First-principles data

crystal, case, method, remark, "elastic dipole P, with Pij = P δij (positive for expansion of the host) [eV]"
ferrite (iron), Y on a lattice site, PBEsol, the same calculation in RPBE missed its lab check, 17.7